Calculated properties

Calculations on a surface Hf atom (bonded to 6 O, and to Cl of the adsorbate; 1.3 Å below the adsorbate-free surface's top heavy atom; one of 3 alike) beside reacted SiMe2Cl2 (split into C2H6ClSi (on Hf and O) and Cl (on Hf)) on HfO₂(1̄11) (monoclinic, clean surface) (at a coverage of 0.76/nm²) with PBEsol ΔSCF on r2SCAN+rVV10 geometries (remark: its lab check passed, but had no case like this; its calibration, in a metal, may not carry over; other products may be lower; less sure for a transition metal in a compound) yield a core-level Hf 4f7/2 binding energy (from the vacuum level of the adsorbate-free surface, calibrated to one measured line) of 21.37 eV.